Computed values

MoI adsorbed on Mo(110) already carrying 8.0 O adatoms per square nanometre, 1.12 nm² cell / optB88-vdW//rev-vdW-DF2 (remark: the same calculation in rev-vdW-DF2 missed its lab check on clean surfaces; the layer rearranges into a higher form than its reference, and a lower one may exist; an adsorbed state may be short-lived) / shift in adsorption energy vs. the clean surface (positive if weaker) 0.96 eV